Computed values

formula & space group & case & functional & result & measured \\
\hline
LiMg2Be8AlN8 & P312 & - & HSE06 hybrid DFT & net spin moment 0.0 Bohr magnetons per atom & - \\
zircon-type ZrSiO4 & - & temperature: 300, grain: 20 & r2SCAN meta-GGA & κph ∥ c (300 K, BTE, r2SCAN) 24.15 W/mK & thermal conductivity = 4.05 W/(m K) (zircon, single crystal, along c, 311 K, natural mineral, high vacuum apparatus) \\